Ti₂CoGa₃ in P6₃/mmc, #194
functional: DFT-LDA
remark: doubtful: it includes the strain energy of another functional's geometry
E_form: -0.5 eV per atom